rutile TiO2 supercell (16 formula units) containing 1 interstitial H plus 1 Bi substituting for Ti, most stable of the configurations considered, sp. gr. P1, a ≤ b (ideal rutile axes), single domain at 0 K, cell fixed at its stress-free shape and volume | DFT-LDA (remark: the same calculation in r2SCAN+rVV10 missed its lab check; the rutile cell can't hold a distortion that may lower it; functionals disagree on how polar it is; the cell is polar, so this may be a frozen ferroelectric's response; undoped rutile TiO2 comes out much too soft) | minimum eigenvalue of the total (electronic + ionic) dielectric tensor 138 | second-largest eigenvalue of the total (electronic + ionic) dielectric tensor 219 | largest eigenvalue of the static dielectric tensor 289
wurtzite AlN (P63mc), Ga on Al's site next to Li on Al's site, charge +1, spin 3/2, about Cs symmetry, nucleus: Al with 4 N at 1.87 to 1.90 Å, 1.9 Å from the atom with the most spin, mean of 2 alike | HSE06 hybrid DFT (remark: the isotropic part lacks core polarization) | isotropic hyperfine parameter a for ²⁷Al -9.07 MHz | axial part b of the aluminum-27 hyperfine interaction (A∥ = A_iso + 2b) 0.40 MHz
diamond cubic Si (Fd-3m), In on Si's site next to Zn on Si's site, in its lowest form at each charge | HSE06 hybrid DFT | CTL (0/-1) referenced to the valence band edge, cell volume changed hydrostatically by -1.5% 0.248 eV | CTL (0/-1) referenced to the valence band edge, cell volume changed hydrostatically by +1.5% 0.253 eV | ε(0/-1) − E_VBM at -2% (001) biaxial strain, lowest-energy orientation 0.214 eV | ε(0/-1) − E_VBM at +2% (001) biaxial strain, lowest-energy orientation 0.126 eV | Fermi level above EV at which the stable charge state changes between 0 and -1, for the lowest-energy defect orientation at -1% strain under uniaxial stress along [110] 0.179 eV | Fermi level above EV at which the stable charge state changes between 0 and -1, for the lowest-energy defect orientation at +1% strain under uniaxial stress along [110] 0.241 eV
amorphous indium-gallium oxide (2:1 In:Ga), O atom (bonded to 3 In; 2.66 Å from the defect) at an O vacancy (charge +2; the missing O was bonded to 4 In; nearest metals In at 2.3 Å, In at 2.4 Å, In at 2.5 Å, In at 2.8 Å and In at 3.0 Å) | LAK on r2SCAN geometries (remark: such values missed their lab check; a learned potential made the glass) | ¹⁷O QCC (C_Q) 4.88 MHz
the reaction Ru(PhEt)(chd)* → Ru(chd)* + PhEt* on Ru(0001) precovered with 7.5 CO per nm², 1.59 nm² cell, PhEt: ethylbenzene, chd: 1,3-cyclohexadiene | r2SCAN+rVV10//rev-vdW-DF2 (remark: the same calculation in rev-vdW-DF2 missed its lab check on clean surfaces' barriers; DFT didn't follow the whole path; the saddle is mainly another motion than the bond's breaking) | Ea from the adsorbed reactant 1.16 eV
amorphous In2O3, O atom (bonded to 4 In; 3.28 Å from the defect) at an O vacancy (charge 0; the missing O was bonded to 4 In; nearest metals In at 1.8 Å, In at 1.9 Å, In at 2.2 Å, In at 2.9 Å and In at 3.5 Å) | r2SCAN meta-GGA (remark: not checked against measurements; a learned potential made the glass; it may ionize in a larger cell; with the core hole its sign may differ) | initial-state O 1s core-level binding energy shift relative to the O average in the defect-free film 0.27 eV | O 1s binding energy shift in the initial-state approximation, relative to the same atom without the defect 0.04 eV
β-ZrF4(100) plus one ZrF4 formula unit, reaction Zr(CF3COO)4* → Zr(CF3COO)4(g) at the added Zr atom (originally bonded to 6 F), 1.54 nm² surface cell | r2SCAN+rVV10 (remark: not checked against measurements; a state may be metastable) | energy change on desorption of the etch product 3.66 eV
aqueous-phase [Cu(C6H4N3)2]−, linear, singlet, ligand bound by 2 ring N; ligand, in any protonation state: benzotriazole | B3LYP-D4/C-PCM with no outer waters | zero-point vibrational energy (ZPVE) 499.7 kJ mol⁻¹ | Cu coordination number 2